Computed values

## low-density a-InGaZnO₄ (ρ = 5.53 g/cm³), O atom (bonded to 1 In, 1 Ga and 1 Zn; 3.83 Å from the defect) at interstitial H (charge -1; as a hydroxyl; nearest metals Ga at 2.6 Å, Ga at 2.7 Å, Zn at 2.8 Å, In at 2.9 Å and In at 3.0 Å)
DFT (r2SCAN) results
remark: not checked against measurements; a learned potential made the glass; metals trap two of the electrons, and in HSE06 such forms are almost never as stable as charge +1; includes a lasting rearrangement of the glass; without the cell's charged background, about 0.2 eV higher per unit of positive charge; with the core hole its sign may differ
initial-state chemical shift of the O 1s binding energy from its mean in the defect-free film: 0.12 eV
initial-state ΔBE(O 1s) vs. the same atom without the defect: -0.18 eV